Simulation summary

θ-Al2O3 (C2/m), (100) surface, 17.2 Å film by PBE (remark: doubtful: it includes the strain energy of another functional's geometry) → surface energy per unit area 0.59 J/m^2; vs lab value: Al2O3 (phase not stated): mean surface energy = 0.905 J/m² (face)
Rh2YSi2 (100) surface (I4/mmm, No. 139), 8.0-Å-thick slab by PBEsol → surface energy per unit area 2.18 J/m^2